## NiTa2Se3S2 [Cmcm, No. 63]
r²SCAN+rVV10 results
net magnetic moment: 0.00 μB per atom

## nickel platinum oxide (Ni2PtO6) [P-31m, No. 162]
r²SCAN+rVV10 results
net magnetic moment: 0.00 μB per atom

## intermetallic ScReZn [Cmcm, No. 63]
r2SCAN results
net magnetic moment: 0.00 μB per atom

## tetragonal trinickel phosphide
PBE results
net magnetic moment: 0.00 μB per atom

## NaHF(BF4) [Cc, No. 9]
r2SCAN results
net magnetic moment: 0.00 μB per atom

## zirconium ruthenium germanide (ZrRuGe) [Ima2, No. 46]
PBE results
net magnetic moment: 0.00 μB per atom

## Cs2La2CoS5 [P3m1]
r²SCAN+rVV10 results
net magnetic moment: 0.00 μB per atom

## Nb2BN [Cmcm, No. 63]
PBE results
net magnetic moment: 0.00 μB per atom